At the r2SCAN+rVV10 level, a free-standing (001) slab of monoclinic (P21/c) Hf0.5Zr0.5O2 with 6 cation layers (hafnium planes alternating with zirconium planes, each surface having 2 oxygen atom(s) per 27 Å² cell replaced with 2 fluorine atoms apiece) (remark: not checked against measurements) shows a spacing between cation layers 1 and 2 (counted from the surface, mean of both faces) of 2.630 Å, a spacing between cation layers 2 and 3 (counted from the surface, mean of both faces) of 2.594 Å and a spacing between cation layers 3 and 4 (counted from the surface, mean of both faces) of 2.596 Å.
According to r2SCAN+rVV10, a free-standing (001) film of 6 cation layers cut from monoclinic (P21/c) ZrO2 (with 2 HF taken up on each face per 27 Å² cell) (remark: not checked against measurements) has a spacing between cation layers 1 and 2 (counted from the surface, mean of both faces) of 2.625 Å, a spacing between cation layers 2 and 3 (counted from the surface, mean of both faces) of 2.593 Å and a spacing between cation layers 3 and 4 (counted from the surface, mean of both faces) of 2.600 Å.
According to r2SCAN+rVV10, a free-standing (111) slab of monoclinic (P21/c) HfO2 with 5 cation layers (adsorbate: O as peroxide, atoms added per face per cell: 1, cell area: 49 Å²) (remark: not checked against measurements) has a spacing between cation layers 1 and 2 (counted from the surface, mean of both faces) of 2.805 Å and a spacing between cation layers 2 and 3 (counted from the surface, mean of both faces) of 2.820 Å.